Crystal	Symmetry	experiment	Functional	Result
Pd3Ga2	R-3m	-	r2SCAN	formation energy -0.61 eV per atom
P	Pm	P (phase not stated): refractive index = 2.72 (at 589 nm, in the basal plane, uniaxial form)	r²SCAN+rVV10 shifted to the HSE06 gap	refractive index at 589 nm (along b) 2.71; refractive index at 589 nm (at 13° from c) 3.67; refractive index at 589 nm (at 27° from a) 3.94
Hf2Co2Ir2ZnIn	P-4m2	-	r2SCAN	shear modulus 74.4 GPa; Young's modulus 196 GPa; Poisson ratio 0.32; density 13.9 g/cm³; hydrostatic bulk modulus 183 GPa; universal anisotropy index 0.94
RbBeAs	C2/m	-	r²SCAN+rVV10	electron density of states mass 0.88 m_e; effective density of conduction states at 300 K 2.1e+19 per cm³; distance to the next conduction band 0.29 eV; hole mass 0.44 m_e; hole density of states mass 3.5 m_e; effective density of valence states at 300 K 1.6e+20 per cm³